DFT results

Mo3Al [Pm-3n], C trapped at a vacancy of Al | RPBE on rescaled r²SCAN geometries (remark: not checked against measurements) | common logarithm of the vacancy content per matrix atom that puts half of the C in C–vacancy complexes at 100 °C: -25.1 | common logarithm of the vacancy content per matrix atom that puts half of the C in C–vacancy complexes at 400 °C: -14.4 | common logarithm of the vacancy content per matrix atom that puts half of the C in C–vacancy complexes at 800 °C: -9.4